crystal & case & method & remark & change in harmonic wavenumber when the defect's silicon-28 atom is replaced by silicon-30 [cm^-1] \\
\hline
CuAu-I ordered GaInAs$_{2}$ & vacancy–silicon defect pair (V$_{In}$–Si$_{In}$), In and Ga in alternate (001) planes (the real alloy is mostly random), charge -1, Cs symmetry, local vibrational mode: the highest of 3 & r2SCAN & a nearby empty level may soften the modes too much & -10.1 \\